Computed values

| Compound | Symmetry | Theory | Result | measured |
|---|---|---|---|---|
| YCo2RuC | P4/mmm, tetragonal | r2SCAN | calculated band gap Eg 0.00 eV | - |
| YThPd6 | P4/mmm, tetragonal | r2SCAN | real part of the dielectric constant at a wavelength of 633 nm 24; imaginary part of the dielectric function at 633 nm 24 | - |
| LaZn9In2 | R-3m, rhombohedral | r2SCAN | λ_dip (reflectance) 420 nm; R_min at the reflectivity dip 72 % | - |
| C2S (Ca2SiO4) | C2/c, monoclinic | r2SCAN | E_form -3.27 eV per atom | Ca2SiO4 (phase not stated): formation enthalpy = -2307.5 kJ/mol, or -3.4165 eV/atom (single crystal, 298 K) |
| ordered YNi2As0.5P1.5 | P-4m2, tetragonal | r2SCAN | volume 14.6 Å³/atom | - |
| C10H14N4O4S | Fdd2, orthorhombic | r2SCAN+rVV10 shifted to the HSE06 gap | n(0) 1.72; ε∞ 2.94; real refractive index (589 nm) 1.76; optical birefringence (λ → ∞) 0.115; optical anisotropy Δn (589 nm) 0.133; Abbe value 21 | - |
| Ba3AgBi2O9 | P-3m1, trigonal | r2SCAN | volume 15.5 Å³/atom | - |
| Sr5In2Ge | I4/mcm, tetragonal | r2SCAN | net magnetic moment μ 0.20 μB/atom | - |
| BaLaCuO2(BO3) | P4bm, tetragonal | r2SCAN | Vzz(Ba) 7.54 ×10²¹ V/m²; asymmetry parameter of the electric field gradient at Ba 0.00; unsigned quadrupole coupling constant (QCC) of Ba 43.0 MHz; maximum barium nuclear quadrupole resonance (NQR) frequency 21.5 MHz; Vzz(La) -0.42 ×10²¹ V/m²; asymmetry parameter of the electric field gradient at La 0.00 | - |
| Ta3Pd | Cmmm | r2SCAN | elastic constant C44 36.7 GPa; elastic constant C55 106 GPa; elastic constant C66 70.3 GPa | - |
| Ni5Cu2Zn | I4/mmm, tetragonal | r2SCAN | ρλ along the worst axis 11.6 ×10⁻¹⁶ Ω m²; degree of spin polarization of the current 37 % | - |
| Sr3Mg7Ga4 | C2/m, monoclinic | r2SCAN | plasma frequency 3.25 eV; Fermi velocity vF (rms) 4.67 ×10⁵ m/s; electrical resistivity times electron MFP 22.9 ×10⁻¹⁶ Ω m²; lowest Drude plasma frequency 2.98 eV; maximum plasma energy ħω_p 3.65 eV; product of resistivity and electron mean free path along the most favourable axis 17.8 ×10⁻¹⁶ Ω m² | - |